Simulation summary

DFT (PBE) predicts that a neutral Hf vacancy in C49 HfSi2 in Cmcm (30-atom cell) has an electronic density of states near the Fermi level (within about 0.4 eV) of 0.220 states/eV per atom. DFT (PBEsol) predicts that the Pt-Pd-Zn compound PtPdZn2 in Pmmm has an electronic density of states near the Fermi level (within about 0.4 eV) of 0.208 states/eV per atom. DFT-LDA predicts that η-MgZn2 in P63/mmc has an electronic density of states near the Fermi level (within about 0.4 eV) of 0.257 states/eV per atom. DFT (PBEsol) predicts that an arsenic dopant on a silicon site in lanthanum copper silicide LaCuSi in P63/mmc (1 in every 8 substituted) has an electronic density of states near the Fermi level (within about 0.4 eV) of 0.594 states/eV per atom. DFT (r2SCAN) predicts that a neutral Be vacancy (6-fold site) in Be5Sc in P6/mmm (36-atom cell) has an electronic density of states near the Fermi level (within about 0.4 eV) of 0.288 states/eV per atom. DFT (PBEsol) gives a neutral nickel-on-sulfur antisite defect in nickel sulfide Ni3S4 in I41/amd (supercell size: 28 atoms) an electronic density of states near the Fermi level (within about 0.4 eV) of 0.576 states/eV per atom. DFT (PBEsol) predicts that a neutral Hf interstitial in HfZrCN in R3m (28-atom cell) has an electronic density of states near the Fermi level (within about 0.4 eV) of 0.262 states/eV per atom. DFT (PBE) predicts that an indium dopant on a cadmium site (next to 6 Se) in Cd3SSe2 in P-3m1 (1 in every 12 substituted) has an electronic density of states near the Fermi level (within about 0.4 eV) of 0.084 states/eV per atom. DFT (PBEsol) gives Zr substituting for Na in NaCu2 in Fd-3m (1 in 8) an electronic density of states near the Fermi level (within about 0.4 eV) of 0.376 states/eV per atom. rev-vdW-DF2 gives a neutral sulfur-on-selenium antisite defect in SbTaS2Se2 in P-6m2 (supercell size: 24 atoms) an electronic density of states near the Fermi level (within about 0.4 eV) of 0.536 states/eV per atom. RPBE predicts that MoSiC2 in P3m1 has an electronic density of states near the Fermi level (within about 0.4 eV) of 0.430 states/eV per atom. DFT-LDA predicts that the tantalum niobium vanadium nitride Ta3Nb2VN6 in P3 has an electronic density of states near the Fermi level (within about 0.4 eV) of 0.166 states/eV per atom and a TaVN2–TaNbN2 mixing energy (P-6 endmembers as reference) of 5.837 meV per atom. DFT (PBEsol) predicts that α-ThSi2-type LaSi2 has an electronic density of states near the Fermi level (within about 0.4 eV) of 0.501 states/eV per atom. DFT-LDA gives a silver dopant on a palladium site (8-fold site) in Ca-Pd compound CaPd5 in P6/mmm (1 in every 30 substituted) an electronic density of states near the Fermi level (within about 0.4 eV) of 0.797 states/eV per atom. DFT (PBEsol) gives an arsenic dopant on a nitrogen site (site 1 of 2) in Hf4CN2 in I-4m2 (1 in every 10 substituted) an electronic density of states near the Fermi level (within about 0.4 eV) of 0.472 states/eV per atom. DFT (PBEsol) predicts that the iron nitride FeN in I-4m2 (with +2.4% equibiaxial strain applied parallel to (001)) has an electronic density of states near the Fermi level (within about 0.4 eV) of 0.679 states/eV per atom.